Computed values

We ran ωB97M-V/SMD//B3LYP-D4 with no outer waters on the [Pb(NH3)3(H2O)2]2+ cation in aqueous media (roughly square pyramidal, singlet) and found that its HOMO level is -10.142 eV, its E(LUMO) (may correspond to a diffuse state) is 0.570 eV, its Gibbs energy of solvation in a continuum solvent is -862.7 kJ mol⁻¹ and its dipole moment (origin at the center of mass) is 8.91 D.
When Ni(C3H3O4)(H2O)4⁺ (aq) (octahedral, triplet, ligand bound by 2 carboxyl O, protonated at carboxyl O; ligand, in any protonation state: malonate) is calculated with ωB97M-V/SMD//B3LYP-D4 with no outer waters, the HOMO level is -10.131 eV, the E(LUMO) (may correspond to a diffuse state) is 0.474 eV, the Gibbs energy of solvation in a continuum solvent is -401.2 kJ mol⁻¹ and the dipole moment (origin at the center of mass) is 15.70 D.
When La(OH)2(H2O)5⁺ (aq) (distorted pentagonal bipyramidal, singlet) is calculated with ωB97M-V/SMD//B3LYP-D4 with no outer waters, the HOMO level is -10.076 eV, the E(LUMO) (may correspond to a diffuse state) is 0.329 eV, the Gibbs energy of solvation in a continuum solvent is -486.4 kJ mol⁻¹ and the dipole moment (origin at the center of mass) is 18.87 D.
We ran ωB97M-V/SMD//B3LYP-D4 with no outer waters on the neutral complex [Ti(H3SiO4)(OH)3(H2O)2] in water (distorted octahedral, singlet, ligand bound by 1 O, protonated at O ×3; ligand, in any protonation state: silicate) and found that its HOMO level is -10.840 eV, its E(LUMO) (may correspond to a diffuse state) is 0.536 eV, its Gibbs energy of solvation in a continuum solvent is -170.7 kJ mol⁻¹ and its electric dipole moment is 11.21 D.
When the neutral complex [Cu(C2H3N3)(OH)] in water (linear, singlet, ligand bound by 1 ring N, protonated at ring N; ligand, in any protonation state: 1,2,4-triazole) is calculated with ωB97M-V/SMD//B3LYP-D4 with no outer waters, the HOMO level is -8.949 eV, the E(LUMO) (may correspond to a diffuse state) is 0.840 eV, the Gibbs energy of solvation in a continuum solvent is -107.2 kJ mol⁻¹ and the electric dipole moment is 11.08 D.
We ran ωB97M-V/SMD//B3LYP-D4 with no outer waters on Pt(OH)(H2O)3⁺ (aq) (square planar, S = 0) and found that its HOMO level is -9.668 eV, its E(LUMO) (may correspond to a diffuse state) is 0.539 eV, its Gibbs energy of solvation in a continuum solvent is -347.3 kJ mol⁻¹ and its dipole moment (origin at the center of mass) is 8.51 D.
When aqueous [Si(C2O4)2(OH)2]²⁻ (octahedral, singlet, ligand bound by 4 carboxyl O; ligand, in any protonation state: oxalate) is calculated with ωB97M-V/SMD//B3LYP-D4 with no outer waters, the HOMO level is -10.077 eV, the E(LUMO) (may correspond to a diffuse state) is 0.859 eV, the Gibbs energy of solvation in a continuum solvent is -718.4 kJ mol⁻¹ and the dipole moment (origin at the center of mass) is 5.42 D.
When the [Cu(C2H4N4)(H2O)5]2+ cation in aqueous media (octahedral, doublet, ligand bound by 1 ring N, protonated at ring N; ligand, in any protonation state: 3-amino-1,2,4-triazole) is calculated with ωB97M-V/SMD//B3LYP-D4 with no outer waters, the HOMO level is -9.176 eV, the E(LUMO) (may correspond to a diffuse state) is -0.967 eV, the Gibbs energy of solvation in a continuum solvent is -882.3 kJ mol⁻¹ and the dipole moment (origin at the center of mass) is 14.49 D.
We ran ωB97M-V/SMD//B3LYP-D4 with no outer waters on Co(C5H8NO2)(H2O)4⁺ (aq) (octahedral, quartet, ligand bound by 1 amine N and 1 carboxyl O; ligand, in any protonation state: L-prolinate) and found that its HOMO level is -9.324 eV, its E(LUMO) (may correspond to a diffuse state) is 0.517 eV, its Gibbs energy of solvation in a continuum solvent is -414.2 kJ mol⁻¹ and its dipole moment (origin at the center of mass) is 19.06 D.
When aqueous [InCl2(H2O)4]⁺ (octahedral, singlet) is calculated with ωB97M-V/SMD//B3LYP-D4 with no outer waters, the HOMO level is -10.582 eV, the E(LUMO) (may correspond to a diffuse state) is -0.055 eV, the Gibbs energy of solvation in a continuum solvent is -423.1 kJ mol⁻¹ and the dipole moment (origin at the center of mass) is 18.43 D.
When [Ru(C6H5N3)(H2O)5]³⁺(aq) (octahedral, doublet, ligand bound by 1 ring N, protonated at ring N; ligand, in any protonation state: benzotriazole) is calculated with ωB97M-V/SMD//B3LYP-D4 with no outer waters, the HOMO level is -9.519 eV, the E(LUMO) (may correspond to a diffuse state) is -2.104 eV, the Gibbs energy of solvation in a continuum solvent is -1725.8 kJ mol⁻¹ and the dipole moment (origin at the center of mass) is 9.69 D.
When Cu(C5H5N)(H2O)2⁺ (aq) (distorted T-shaped, singlet, ligand bound by 1 ring N; ligand, in any protonation state: pyridine) is calculated with ωB97M-V/SMD//B3LYP-D4 with no outer waters, the HOMO level is -8.855 eV, the E(LUMO) (may correspond to a diffuse state) is 0.522 eV, the Gibbs energy of solvation in a continuum solvent is -249.9 kJ mol⁻¹ and the dipole moment (origin at the center of mass) is 5.16 D.
When aqueous [SnCl(H2O)3]⁺ (seesaw, singlet) is calculated with ωB97M-V/SMD//B3LYP-D4 with no outer waters, the HOMO level is -9.867 eV, the E(LUMO) (may correspond to a diffuse state) is 0.505 eV, the Gibbs energy of solvation in a continuum solvent is -350.1 kJ mol⁻¹ and the dipole moment (origin at the center of mass) is 10.74 D.
When [TiOF2(OH)2]²⁻(aq) (distorted square-based pyramidal, singlet spin state) is calculated with ωB97M-V/SMD//B3LYP-D4 with no outer waters, the HOMO level is -9.746 eV, the E(LUMO) (may correspond to a diffuse state) is 0.932 eV, the Gibbs energy of solvation in a continuum solvent is -920.0 kJ mol⁻¹ and the dipole moment (origin at the center of mass) is 3.16 D.
We ran ωB97M-V/SMD//B3LYP-D4 with no outer waters on the [Au(NH3)3(OH)]2+ cation in aqueous media (square planar, S = 0) and found that its HOMO level is -11.116 eV, its E(LUMO) (may correspond to a diffuse state) is -0.909 eV, its Gibbs energy of solvation in a continuum solvent is -951.2 kJ mol⁻¹ and its dipole moment (origin at the center of mass) is 9.41 D.
We ran ωB97M-V/SMD//B3LYP-D4 with no outer waters on aqueous [NbOCl2(OH)(H2O)2] (distorted octahedral, singlet) and found that its HOMO level is -10.750 eV, its E(LUMO) (may correspond to a diffuse state) is -0.251 eV, its Gibbs energy of solvation in a continuum solvent is -122.1 kJ mol⁻¹ and its electric dipole moment is 12.23 D.
We ran ωB97M-V/SMD//B3LYP-D4 with no outer waters on the [Fe(NH3)2(H2O)4]2+ cation in aqueous media (high-spin octahedral, S = 2) and found that its HOMO level is -8.738 eV, its E(LUMO) (may correspond to a diffuse state) is 0.398 eV, its Gibbs energy of solvation in a continuum solvent is -849.3 kJ mol⁻¹ and its dipole moment (origin at the center of mass) is 3.23 D.
When the neutral complex [B(C2O4)(OH)(H2O)] in water (tetrahedral, singlet, ligand bound by 2 carboxyl O; ligand, in any protonation state: oxalate) is calculated with ωB97M-V/SMD//B3LYP-D4 with no outer waters, the HOMO level is -10.687 eV, the E(LUMO) (may correspond to a diffuse state) is 0.420 eV, the Gibbs energy of solvation in a continuum solvent is -142.0 kJ mol⁻¹ and the electric dipole moment is 12.67 D.
We ran ωB97M-V/SMD//B3LYP-D4 with no outer waters on aqueous-phase [NbCl6]− (octahedral, S = 0) and found that its HOMO level is -10.409 eV, its E(LUMO) (may correspond to a diffuse state) is -1.902 eV, its Gibbs energy of solvation in a continuum solvent is -160.6 kJ mol⁻¹ and its dipole moment (origin at the center of mass) is 0.01 D.
We ran ωB97M-V/SMD//B3LYP-D4 with no outer waters on the [Y(C2H4NO2)(H2O)6]2+ cation in aqueous media (dodecahedral, singlet, ligand bound by 1 amine N and 1 carboxyl O; ligand, in any protonation state: glycinate) and found that its HOMO level is -10.147 eV, its E(LUMO) (may correspond to a diffuse state) is 0.326 eV, its Gibbs energy of solvation in a continuum solvent is -1029.1 kJ mol⁻¹ and its dipole moment (origin at the center of mass) is 24.53 D.
When aqueous [Zr(NO3)(OH)(H2O)5]²⁺ (dodecahedral, singlet, ligand bound by 2 O; ligand, in any protonation state: nitrate) is calculated with ωB97M-V/SMD//B3LYP-D4 with no outer waters, the HOMO level is -11.566 eV, the E(LUMO) (may correspond to a diffuse state) is 0.071 eV, the Gibbs energy of solvation in a continuum solvent is -1019.5 kJ mol⁻¹ and the dipole moment (origin at the center of mass) is 20.83 D.
When the neutral complex [Mo(OH)4(H2O)2] in water (distorted octahedral, triplet) is calculated with ωB97M-V/SMD//B3LYP-D4 with no outer waters, the HOMO level is -8.142 eV, the E(LUMO) (may correspond to a diffuse state) is 0.595 eV, the Gibbs energy of solvation in a continuum solvent is -195.0 kJ mol⁻¹ and the electric dipole moment is 12.81 D.
When aqueous-phase [Zr(C2H3O2)(OH)4(H2O)]− (distorted octahedral, singlet, ligand bound by 1 carboxyl O; ligand, in any protonation state: acetate) is calculated with ωB97M-V/SMD//B3LYP-D4 with no outer waters, the HOMO level is -10.193 eV, the E(LUMO) (may correspond to a diffuse state) is 0.754 eV, the Gibbs energy of solvation in a continuum solvent is -304.1 kJ mol⁻¹ and the dipole moment (origin at the center of mass) is 6.84 D.
When aqueous [Al(OH)2(H2O)3]⁺ (trigonal bipyramidal, singlet) is calculated with ωB97M-V/SMD//B3LYP-D4 with no outer waters, the HOMO level is -10.996 eV, the E(LUMO) (may correspond to a diffuse state) is 0.371 eV, the Gibbs energy of solvation in a continuum solvent is -383.9 kJ mol⁻¹ and the dipole moment (origin at the center of mass) is 8.69 D.